Simulation summary

Task: estimate the r²SCAN+rVV10 result for wurtzite Al0.583Sc0.417N, 180° domain wall, (21-30) wall plane (stepped IDB* (a kink each 2½ cells), propagating through movement of those kinks, one randomly drawn configuration (216 sites)) (remark: not checked against measurements).
Answer: EDW 199 mJ/m²

Task: estimate the DFT (LDA) result for tetragonal HfO2 (P42/nmc) whose cation sites are 12.5% La and 6.25% Ti and whose O sites are 3.12% vacant for charge compensation (fully relaxed, single Hf26La4Ti2O62 SQS) (remark: not checked against measurements; the tetragonal cell is distorted, and is tetragonal only on average).
Answer: theoretical band-gap energy (counting any defect levels) 3.12 eV

Q: What does RPBE//rev-vdW-DF2 give for Al(CH2CHCH2)(CH3)2(a) → Al(CH3)2(a) + CH2CHCH2(a), NiAl(110), Al/Ni termination (remark: this method puts whole depositions too far uphill)?
A: The reaction energy at infinite separation of the adsorbed species is -0.31 eV.

Task: estimate the transition-state theory on r²SCAN+rVV10 result for Mo(CO)6 adsorbed on a full inhibitor layer of (dimethylamino)trimethylsilane (bound by SiMe3(NMe2) → SiC5H14N* + ½ H2; 2.0 per nm²), less one molecule per cell, on clean (110) surface of tungsten (lateral cell area 1.48 nm², under 10 Pa of gas) (remark: not checked against measurements; with estimated vibrations).
Answer: log10 of the equilibrium site occupancy (fraction of sites) by the intact molecule at 250 °C, neglecting reactions -8.4